Ta2Mn (I4/mcm); r²SCAN+rVV10; net magnetic moment μ: 0.45 μB per atom
cubic FePbO3 (Pm-3m, #221); PBEsol; net magnetic moment μ: 0.69 μB per atom
hexagonal manganese ditelluride (P6_3/mmc, #194); HSE06 (remark: not the ground state); net magnetic moment μ: 1.10 μB per atom
MgMnPt2 (Pmmm), at 1.5 GPa; TASK; net magnetic moment μ: 0.00 μB per atom
orthorhombic NiMn3Lu2Si4 (C222, #21); r2SCAN; net magnetic moment μ: 0.75 μB per atom
rhombohedral AlMn2Fe2 (R-3m, #166); LDA; net magnetic moment μ: 1.72 μB per atom
tetragonal Cu2SiO4 (I-42d, #122), (001) plane strained biaxially by -0.8%; WC; net magnetic moment μ: 0.17 μB per atom
monoclinic copper trifluoride (C2/m, #12), (001) plane strained biaxially by -1.6%; rVV10; net magnetic moment μ: 0.50 μB per atom
tetragonal MnNaSb (P4/nmm, #129), uniaxial [100] strain of -0.5%; r2SCAN; net magnetic moment μ: 0.00 μB per atom
triclinic HgMn3Te4 (P1, #1), uniaxial [010] strain of -3%; PBEsol; net magnetic moment μ: 0.00 μB per atom
rhombohedral VSrO2 (R-3m, #166), using the CaVO2 cell parameters; HSEsol; net magnetic moment μ: 0.75 μB per atom
L12 Pd3Cr, +6.75% shear, axes [110] and [001]; HSE06 (remark: not the ground state); net magnetic moment μ: 0.86 μB per atom